DFT results

formula, space group, functional, excess of the least direct gap over the band gap by DD-r2SCANH [eV]
K2CuTaSe4, Fddd, DD-r²SCANH with spin-orbit coupling, 0.08